Simulation summary

CF3C(O)CO(a) → CC(CF3)O(a) + O(a) on the Rh(211) facet; harmonic transition-state theory on rev-vdW-DF2 (remark: this method missed its lab check on barriers); log10 of the forward rate constant in s⁻¹ at 200 °C 5.6; log10 of the forward rate constant in s⁻¹ at 300 °C 6.8; log10 of the forward rate constant in s⁻¹ at 400 °C 7.7; base-10 logarithm of the per-site reverse rate constant in s⁻¹ at 300 °C and unit coverages 2.2
C–H bond scission in adsorbed ethylcyclopentadienyl to give cyclo[C(CHCH3)CHCHCHCH]* + H* on Ru(0001); harmonic transition-state theory on optB88-vdW//rev-vdW-DF2 (remark: the same calculation in rev-vdW-DF2 missed its lab check on barriers); log10 of the forward rate constant in s⁻¹ at 200 °C 11.4; log10 of the forward rate constant in s⁻¹ at 300 °C 11.7; log10 of the forward rate constant in s⁻¹ at 400 °C 11.9; base-10 logarithm of the per-site reverse rate constant in s⁻¹ at 300 °C and unit coverages 6.2
scission of surface-bound CH3NH2 into surface-bound CH3 and NH2 on W(110); harmonic transition-state theory on rev-vdW-DF2 (remark: this method missed its lab check on barriers; only an estimate, as no saddle converged); log10 of the forward rate constant in s⁻¹ at 200 °C 1.0; log10 of the forward rate constant in s⁻¹ at 300 °C 2.8; log10 of the forward rate constant in s⁻¹ at 400 °C 4.2; base-10 logarithm of the per-site reverse rate constant in s⁻¹ at 300 °C and unit coverages -8.8; log10 of the reactive sticking coefficient at 300 °C -2.2
the reaction CH3CH* + O* → CH2CH* + OH* on Ni(111); harmonic transition-state theory on r²SCAN+rVV10//rev-vdW-DF2 (remark: the same calculation in rev-vdW-DF2 missed its lab check on barriers); log10 of the forward rate constant in s⁻¹ at 200 °C, per site at unit coverages 2.0; log10 of the forward rate constant in s⁻¹ at 300 °C, per site at unit coverages 3.9; log10 of the forward rate constant in s⁻¹ at 400 °C, per site at unit coverages 5.2; base-10 logarithm of the per-site reverse rate constant in s⁻¹ at 300 °C and unit coverages 3.0
the reaction Ir(acac)* + H* → Ir* + Hacac* on Si-terminated IrSi(011) (axes b < a < c), Hacac: acetylacetone (enol), acac: acetylacetonate; harmonic transition-state theory on optB88-vdW//rev-vdW-DF2 (remark: the same calculation in rev-vdW-DF2 missed its lab check on barriers); log10 of the forward rate constant in s⁻¹ at 200 °C, per site at unit coverages -2.3; log10 of the forward rate constant in s⁻¹ at 300 °C, per site at unit coverages 0.4; log10 of the forward rate constant in s⁻¹ at 400 °C, per site at unit coverages 2.3; base-10 logarithm of the per-site reverse rate constant in s⁻¹ at 300 °C and unit coverages 8.1
CH3CNCH2_ad → CH3CNCH_ad + H_ad on δ-Ni2Si (100) (Ni-terminated, axes b < a < c); harmonic transition-state theory on r²SCAN+rVV10//rev-vdW-DF2 (remark: the same calculation in rev-vdW-DF2 missed its lab check on barriers); log10 of the forward rate constant in s⁻¹ at 200 °C 5.1; log10 of the forward rate constant in s⁻¹ at 300 °C 6.5; log10 of the forward rate constant in s⁻¹ at 400 °C 7.5; base-10 logarithm of the per-site reverse rate constant in s⁻¹ at 300 °C and unit coverages 9.5
elementary step (CH3)3CNH* + * → (CH3)3CN* + H* on tetragonal MoSi2(112) with Si termination; harmonic transition-state theory on rev-vdW-DF2 (remark: this method missed its lab check on barriers); log10 of the forward rate constant in s⁻¹ at 200 °C -1.0; log10 of the forward rate constant in s⁻¹ at 300 °C 1.3; log10 of the forward rate constant in s⁻¹ at 400 °C 3.0; base-10 logarithm of the per-site reverse rate constant in s⁻¹ at 300 °C and unit coverages -0.7
I atom transfer from adsorbed TiI2 to the Si-terminated C54-TiSi2(111) surface, leaving TiI*; harmonic transition-state theory on RPBE//rev-vdW-DF2; log10 of the forward rate constant in s⁻¹ at 200 °C 10.3; log10 of the forward rate constant in s⁻¹ at 300 °C 10.7; log10 of the forward rate constant in s⁻¹ at 400 °C 10.9; base-10 logarithm of the per-site reverse rate constant in s⁻¹ at 300 °C and unit coverages 10.8
the reaction SiClI2* → SiClI* + I* on Si-terminated Mo3Si(110); harmonic transition-state theory on optB88-vdW//rev-vdW-DF2 (remark: the same calculation in rev-vdW-DF2 missed its lab check on barriers); log10 of the forward rate constant in s⁻¹ at 200 °C 10.6; log10 of the forward rate constant in s⁻¹ at 300 °C 11.0; log10 of the forward rate constant in s⁻¹ at 400 °C 11.2; base-10 logarithm of the per-site reverse rate constant in s⁻¹ at 300 °C and unit coverages 11.6
elementary step HCHO* → HCO* + H* on the Si-terminated (011) surface of PtSi (axes b < a < c); harmonic transition-state theory on r²SCAN+rVV10//rev-vdW-DF2 (remark: the same calculation in rev-vdW-DF2 missed its lab check on barriers); log10 of the forward rate constant in s⁻¹ at 200 °C -1.5; log10 of the forward rate constant in s⁻¹ at 300 °C 1.1; log10 of the forward rate constant in s⁻¹ at 400 °C 2.8; base-10 logarithm of the per-site reverse rate constant in s⁻¹ at 300 °C and unit coverages 4.1; log10 of the reactive sticking coefficient at 300 °C 0.0
loss of one H atom from adsorbed SiH2I to the Ni/Si-terminated NiSi(111) surface, leaving SiHI* and H*; harmonic transition-state theory on RPBE//rev-vdW-DF2; log10 of the forward rate constant in s⁻¹ at 200 °C 6.4; log10 of the forward rate constant in s⁻¹ at 300 °C 7.5; log10 of the forward rate constant in s⁻¹ at 400 °C 8.3; base-10 logarithm of the per-site reverse rate constant in s⁻¹ at 300 °C and unit coverages 3.2
CCHCHCHCCHO(a) → CCCHCHCCHO(a) + H(a) on the Mo(111) facet; harmonic transition-state theory on RPBE//rev-vdW-DF2; log10 of the forward rate constant in s⁻¹ at 200 °C 10.9; log10 of the forward rate constant in s⁻¹ at 300 °C 11.2; log10 of the forward rate constant in s⁻¹ at 400 °C 11.5; base-10 logarithm of the per-site reverse rate constant in s⁻¹ at 300 °C and unit coverages 5.2
the reaction H2O* + I* → HI* + OH* on Al/Sc-terminated Al3Sc(111); harmonic transition-state theory on RPBE//rev-vdW-DF2; log10 of the forward rate constant in s⁻¹ at 200 °C, per site at unit coverages 1.3; log10 of the forward rate constant in s⁻¹ at 300 °C, per site at unit coverages 2.9; log10 of the forward rate constant in s⁻¹ at 400 °C, per site at unit coverages 4.1; base-10 logarithm of the per-site reverse rate constant in s⁻¹ at 300 °C and unit coverages 9.5
the reaction TaNCl* → TaN* + Cl* on N-terminated ε-TaN(10-11); harmonic transition-state theory on RPBE//rev-vdW-DF2; log10 of the forward rate constant in s⁻¹ at 200 °C 5.7; log10 of the forward rate constant in s⁻¹ at 300 °C 6.9; log10 of the forward rate constant in s⁻¹ at 400 °C 7.7; base-10 logarithm of the per-site reverse rate constant in s⁻¹ at 300 °C and unit coverages 9.9
dissociation of adsorbed CH3OH into adsorbed CH2OH and an adsorbed H atom on Si-terminated MnP-type RhSi(011) (axes b < a < c); harmonic transition-state theory on RPBE//rev-vdW-DF2; log10 of the forward rate constant in s⁻¹ at 200 °C -3.7; log10 of the forward rate constant in s⁻¹ at 300 °C -1.0; log10 of the forward rate constant in s⁻¹ at 400 °C 0.9; base-10 logarithm of the per-site reverse rate constant in s⁻¹ at 300 °C and unit coverages 0.1; log10 of the reactive sticking coefficient at 300 °C -14.9
reaction CoCp(CO)2* + H* → Co(CO)2* + CpH* on Co/Si-terminated CoSi(100); harmonic transition-state theory on RPBE//rev-vdW-DF2 (remark: only an estimate, as no saddle converged); log10 of the forward rate constant in s⁻¹ at 200 °C, per site at unit coverages 2.5; log10 of the forward rate constant in s⁻¹ at 300 °C, per site at unit coverages 4.6; log10 of the forward rate constant in s⁻¹ at 400 °C, per site at unit coverages 6.1; base-10 logarithm of the per-site reverse rate constant in s⁻¹ at 300 °C and unit coverages 1.6
surface step Al(acac)I2(ads) → Al(acac)I(ads) + I(ads) on NiAl(110) (Al/Ni termination), acac: acetylacetonate; harmonic transition-state theory on rev-vdW-DF2 (remark: this method missed its lab check on barriers); log10 of the forward rate constant in s⁻¹ at 200 °C 10.2; log10 of the forward rate constant in s⁻¹ at 300 °C 10.6; log10 of the forward rate constant in s⁻¹ at 400 °C 10.9; base-10 logarithm of the per-site reverse rate constant in s⁻¹ at 300 °C and unit coverages -0.2; log10 of the reactive sticking coefficient at 300 °C -0.8
PF2(a) → PF(a) + F(a) on the Ir(111) facet; harmonic transition-state theory on rev-vdW-DF2 (remark: this method missed its lab check on barriers); log10 of the forward rate constant in s⁻¹ at 200 °C 2.7; log10 of the forward rate constant in s⁻¹ at 300 °C 4.5; log10 of the forward rate constant in s⁻¹ at 400 °C 5.8; base-10 logarithm of the per-site reverse rate constant in s⁻¹ at 300 °C and unit coverages 9.0
*SiClI3 → *SiClI2 + *I on CoSi2(111) (Si-terminated); harmonic transition-state theory on r²SCAN+rVV10//rev-vdW-DF2 (remark: the same calculation in rev-vdW-DF2 missed its lab check on barriers); log10 of the forward rate constant in s⁻¹ at 200 °C 9.1; log10 of the forward rate constant in s⁻¹ at 300 °C 9.8; log10 of the forward rate constant in s⁻¹ at 400 °C 10.3; base-10 logarithm of the per-site reverse rate constant in s⁻¹ at 300 °C and unit coverages -4.7; log10 of the reactive sticking coefficient at 300 °C -2.1
the reaction BH2OC(CH3)(CHC(CH3)(O))* → acac* + BH2* on Cu(111), acac: acetylacetonate; harmonic transition-state theory on r²SCAN+rVV10//rev-vdW-DF2 (remark: the same calculation in rev-vdW-DF2 missed its lab check on barriers); log10 of the forward rate constant in s⁻¹ at 200 °C 3.6; log10 of the forward rate constant in s⁻¹ at 300 °C 5.3; log10 of the forward rate constant in s⁻¹ at 400 °C 6.5; base-10 logarithm of the per-site reverse rate constant in s⁻¹ at 300 °C and unit coverages 9.7; log10 of the reactive sticking coefficient at 300 °C -6.4
elementary step SiHF3* + * → SiF3* + H* on tetragonal WSi2(112) with Si termination; harmonic transition-state theory on r²SCAN+rVV10//rev-vdW-DF2 (remark: the same calculation in rev-vdW-DF2 missed its lab check on barriers); log10 of the forward rate constant in s⁻¹ at 200 °C 5.8; log10 of the forward rate constant in s⁻¹ at 300 °C 6.8; log10 of the forward rate constant in s⁻¹ at 400 °C 7.5; base-10 logarithm of the per-site reverse rate constant in s⁻¹ at 300 °C and unit coverages -3.4; log10 of the reactive sticking coefficient at 300 °C -6.3
scission of surface-bound COOH into surface-bound CO and OH on Co(0001); harmonic transition-state theory on optB88-vdW//rev-vdW-DF2 (remark: the same calculation in rev-vdW-DF2 missed its lab check on barriers; the saddle is mainly another motion than the bond's breaking); log10 of the forward rate constant in s⁻¹ at 200 °C 9.9; log10 of the forward rate constant in s⁻¹ at 300 °C 10.5; log10 of the forward rate constant in s⁻¹ at 400 °C 10.9; base-10 logarithm of the per-site reverse rate constant in s⁻¹ at 300 °C and unit coverages 0.1
*CH3C(CH3)O → *CH3CCH3 + *O on Al3Ti(110) (Al-terminated); harmonic transition-state theory on RPBE//rev-vdW-DF2; log10 of the forward rate constant in s⁻¹ at 200 °C 12.1; log10 of the forward rate constant in s⁻¹ at 300 °C 12.4; log10 of the forward rate constant in s⁻¹ at 400 °C 12.6; base-10 logarithm of the per-site reverse rate constant in s⁻¹ at 300 °C and unit coverages 1.1; log10 of the reactive sticking coefficient at 300 °C -5.8
elementary step CHCCH* + * → CHC* + CH* on Si-terminated TaSi2(10-12); harmonic transition-state theory on optB88-vdW//rev-vdW-DF2 (remark: the same calculation in rev-vdW-DF2 missed its lab check on barriers; the surface itself rearranges); log10 of the forward rate constant in s⁻¹ at 200 °C 1.0; log10 of the forward rate constant in s⁻¹ at 300 °C 3.1; log10 of the forward rate constant in s⁻¹ at 400 °C 4.6; base-10 logarithm of the per-site reverse rate constant in s⁻¹ at 300 °C and unit coverages 1.0
breakdown of COH already adsorbed on Si-terminated NiSi2(111) into OH* and adsorbed C; harmonic transition-state theory on rev-vdW-DF2 (remark: this method missed its lab check on barriers); log10 of the forward rate constant in s⁻¹ at 200 °C 6.4; log10 of the forward rate constant in s⁻¹ at 300 °C 7.5; log10 of the forward rate constant in s⁻¹ at 400 °C 8.4; base-10 logarithm of the per-site reverse rate constant in s⁻¹ at 300 °C and unit coverages -0.6
elementary step CH3CHCH* + * → CH3CCH* + H* on θ-CuAl2(001) with Al termination; harmonic transition-state theory on r²SCAN+rVV10//rev-vdW-DF2 (remark: the same calculation in rev-vdW-DF2 missed its lab check on barriers); log10 of the forward rate constant in s⁻¹ at 200 °C 2.4; log10 of the forward rate constant in s⁻¹ at 300 °C 4.3; log10 of the forward rate constant in s⁻¹ at 400 °C 5.7; base-10 logarithm of the per-site reverse rate constant in s⁻¹ at 300 °C and unit coverages 8.0
loss of one H atom from adsorbed NHN to the Hf/N-terminated HfN(100) surface, leaving N2* and H*; harmonic transition-state theory on r²SCAN+rVV10//rev-vdW-DF2 (remark: the same calculation in rev-vdW-DF2 missed its lab check on barriers; the program warned about an electronic state); log10 of the forward rate constant in s⁻¹ at 200 °C 5.1; log10 of the forward rate constant in s⁻¹ at 300 °C 6.5; log10 of the forward rate constant in s⁻¹ at 400 °C 7.5; base-10 logarithm of the per-site reverse rate constant in s⁻¹ at 300 °C and unit coverages 1.9
reaction Rh(Me-amd)(CO)2* + H* → Rh(CO)2* + HMe-amd* on Al/Rh-terminated RhAl(110), HMe-amd: N,N'-dimethylacetamidine, Me-amd: N,N'-dimethylacetamidinate; harmonic transition-state theory on RPBE//rev-vdW-DF2 (remark: the saddle is only one stage's, and another may be higher; DFT didn't follow the whole path); log10 of the forward rate constant in s⁻¹ at 200 °C, per site at unit coverages 2.7; log10 of the forward rate constant in s⁻¹ at 300 °C, per site at unit coverages 4.7; log10 of the forward rate constant in s⁻¹ at 400 °C, per site at unit coverages 6.1; base-10 logarithm of the per-site reverse rate constant in s⁻¹ at 300 °C and unit coverages 6.6
*TaCl4 → *TaCl3 + *Cl on Al3Ta(110) (Al-terminated); harmonic transition-state theory on rev-vdW-DF2 (remark: this method missed its lab check on barriers; the program warned about an electronic state); log10 of the forward rate constant in s⁻¹ at 200 °C 7.5; log10 of the forward rate constant in s⁻¹ at 300 °C 8.5; log10 of the forward rate constant in s⁻¹ at 400 °C 9.2
surface reaction Al(CH3)3Cl_ads → Al(CH3)2Cl_ads + CH3_ads at the Al/Ir-terminated (110) surface of IrAl; harmonic transition-state theory on optB88-vdW//rev-vdW-DF2 (remark: the same calculation in rev-vdW-DF2 missed its lab check on barriers); log10 of the forward rate constant in s⁻¹ at 200 °C 12.1; log10 of the forward rate constant in s⁻¹ at 300 °C 12.2; log10 of the forward rate constant in s⁻¹ at 400 °C 12.3; base-10 logarithm of the per-site reverse rate constant in s⁻¹ at 300 °C and unit coverages 2.7
the reaction MoO2(NH)Cl2* + H* → MoO2(NH)Cl* + HCl* on Mo/N-terminated β-Mo2N(001); harmonic transition-state theory on RPBE//rev-vdW-DF2 (remark: only an estimate, as no saddle converged); log10 of the forward rate constant in s⁻¹ at 200 °C, per site at unit coverages -6.8; log10 of the forward rate constant in s⁻¹ at 300 °C, per site at unit coverages -3.2; log10 of the forward rate constant in s⁻¹ at 400 °C, per site at unit coverages -0.7
surface reaction HCN* → CN* + H* on the Al-terminated γ-TiAl(110) surface; harmonic transition-state theory on r²SCAN+rVV10//rev-vdW-DF2 (remark: the same calculation in rev-vdW-DF2 missed its lab check on barriers; the slab's lower magnetic state isn't used); log10 of the forward rate constant in s⁻¹ at 200 °C 3.3; log10 of the forward rate constant in s⁻¹ at 300 °C 5.1; log10 of the forward rate constant in s⁻¹ at 400 °C 6.3; base-10 logarithm of the per-site reverse rate constant in s⁻¹ at 300 °C and unit coverages 4.7; log10 of the reactive sticking coefficient at 300 °C 0.0